Computed values

| compound | space group | theory | result |
|---|---|---|---|
| hexagonal SnCo | P63/mmc | r²SCAN | density of states within about 0.2 eV of the Fermi level 0.847 states/eV per atom; mean Fermi velocity 3.569 10⁵ m/s |
| rhombohedral IrTi3Ta2 | R-3m | GGA-PBEsol | density of states within about 0.2 eV of the Fermi level 0.875 states/eV per atom; shear modulus (Hill average) 81.17 GPa; Young's modulus (Hill average) 213.5 GPa; elastic constant C11 273.0 GPa; elastic constant C12 111.3 GPa; elastic constant C13 166.0 GPa |